First-principles data

When the H-O pair (Hᵢ–Oᵢ) in elemental silicon (charge -1, Cs symmetry, local vibrational mode: the highest of 5, mainly a stretch of Si-H) is calculated with RPBE at r2SCAN's lattice, the harmonic frequency calculated in the 64-atom host supercell with one k-point is 1313 1/cm.

We ran r2SCAN+rVV10 on the band of the Si-C stretch of CH2 bonded to C and Si (mixed with the skeletal bend at Si bonded to C, two Cl and O; one mode per cell) at the reacting site after the step O-H* + Si(nPr)Cl3 → O-Si(nPr)Cl2* + HCl on amorphous SiO₂ slab bearing 4.1 OH per square nanometer of surface (1.5 nm² per periodic cell) (remark: such values missed their lab check in r2SCAN+rVV10; one small patch, and a learned potential made the glass; the product may have lower forms) and found that its ω_harm is 786 1/cm.